DFT results

compound & symmetry & system & functional & remark & result \\
\hline
Al$_5$As$_4$GaP$_2$ & C2 & - & SevenNet-l3i5 (machine-learned potential) & - & ΔE$_f$ -0.2 eV/atom \\
tantalum vanadium iron phosphide (TaVFe$_2$P$_2$) & Pmn2$_1$ & - & PBEsol+DMFT & - & largest paramagnetic-state d-shell local moment at long times 0.306 μB; largest instantaneous d-shell magnetic moment 1.877 μB; effective mass enhancement 1.310 \\
sodium silver sulfide (NaAg$_3$S$_2$) & Fd-3m & neutral missing S atom, 24-site supercell & r²SCAN & - & mean radial displacement of the defect's first coordination shell (positive outward) -0.274 Å; maximum atomic displacement in the host lattice 0.287 Å \\
Y3Sc2 & R-3m & (11-20) surface, 5.1 Å film & HSEsol & doubtful: it includes the strain energy of another functional's geometry & surface formation energy 1.2 J/m2 \\